{"compound": "Al2 Cd1 O4", "space_group": "No. 74", "system": "at the lattice parameters of CdFe₂O₄", "method": "r²SCAN", "shear modulus (VRH average) [GPa]": 74.53, "Young's modulus (Voigt–Reuss–Hill average) [GPa]": 187.5, "Hill-averaged Poisson ratio": 0.258, "longitudinal sound speed in the polycrystalline material [km/s]": 6.963, "speed of sound (shear waves, polycrystal) [km/s]": 3.976}
{"compound": "As4 Be1 Hg1 Si2", "space_group": "No. 82", "method": "MACE-MPA-0 (machine-learned potential)", "shear modulus (VRH average) [GPa]": 29.84, "Young's modulus (Voigt–Reuss–Hill average) [GPa]": 78.52, "C11 [GPa]": 100.9, "C12 [GPa]": 57.63, "C13 [GPa]": 56.50, "C33 [GPa]": 96.75}
{"compound": "ZrSe2", "space_group": "R-3m", "system": "on the lattice of SnSe2", "method": "DFT-LDA", "shear modulus (VRH average) [GPa]": 18.28, "Young's modulus (Voigt–Reuss–Hill average) [GPa]": 46.68, "C11 [GPa]": 101.9, "C12 [GPa]": 18.82, "C13 [GPa]": 14.18}
{"compound": "Sn1 Ti2", "space_group": "No. 194", "method": "SevenNet-0 (machine-learned potential)", "shear modulus (VRH average) [GPa]": 20.84, "Young's modulus (Voigt–Reuss–Hill average) [GPa]": 58.86, "C11 [GPa]": 148.9, "C12 [GPa]": 115.2, "C13 [GPa]": 74.63, "C33 [GPa]": 178.0}
{"compound": "Mn4 Pb1 Si3 Sr2", "space_group": "No. 38", "method": "PET-OMat-S (machine-learned potential)", "shear modulus (VRH average) [GPa]": 36.25, "Young's modulus (Voigt–Reuss–Hill average) [GPa]": 85.74, "Hill-averaged Poisson ratio": 0.183, "longitudinal sound speed in the polycrystalline material [km/s]": 3.996, "speed of sound (shear waves, polycrystal) [km/s]": 2.490, "Debye temperature from elastic constants [K]": 303.5}
{"compound": "ZrNiSi", "space_group": "P-62m", "method": "PET-OMat-S (machine-learned potential)", "shear modulus (VRH average) [GPa]": 67.91, "Young's modulus (Voigt–Reuss–Hill average) [GPa]": 177.1, "C11 [GPa]": 212.0, "C12 [GPa]": 111.0, "C13 [GPa]": 125.1, "C33 [GPa]": 209.5}
{"compound": "Sc3TiPd12", "space_group": "P-3m1", "method": "SevenNet-0 (machine-learned potential)", "shear modulus (VRH average) [GPa]": 31.98, "Young's modulus (Voigt–Reuss–Hill average) [GPa]": 89.33, "C11 [GPa]": 196.4, "C12 [GPa]": 121.1, "C13 [GPa]": 115.0, "C33 [GPa]": 199.6}
{"compound": "Pt1 Ta1", "space_group": "No. 221", "method": "EAM (force field)", "remark": "doubtful: the cell is unstable against strain in DFT", "shear modulus (VRH average) [GPa]": 46.62, "Young's modulus (Voigt–Reuss–Hill average) [GPa]": 129.5, "C11 [GPa]": 223.8, "C12 [GPa]": 180.2, "C44 [GPa]": 77.16, "Hill-averaged Poisson ratio": 0.389}